Simulation summary

formula, symmetry, theory, thermal expansion coefficient along the c axis at 300 K calculated with r2SCAN [×10⁻⁶ K⁻¹]
Cu2InAlSe4, I-4, "r2SCAN, quasi-harmonic to first order", 7.6
Ba3Hf2O7, #139, "r2SCAN, quasi-harmonic to first order", 10.6
ZrOTe, #129, "r2SCAN+rVV10, quasi-harmonic to first order", 14.9
CdInAsS, P3m1, "r2SCAN+rVV10, quasi-harmonic to first order", 4.4
InAl2As3, Cc, "r2SCAN+rVV10, quasi-harmonic to first order", 4.7
scheelite zirconium germanate, -, "r2SCAN, quasi-harmonic to first order", 7.4